Simulation summary

crystal & case & functional & remark & segregation energy from substitutional solution in the Al$_3$Sc bulk (negative when the solute is bound) [eV] \\
\hline
Σ5 (210)[001] symmetric tilt CSL boundary in L1₂ Al$_3$Sc with Al substituted by Sc & substituting on the most open Al site, one antisite atom per 1.12 nm² & r²SCAN & not checked against measurements & -0.32 \\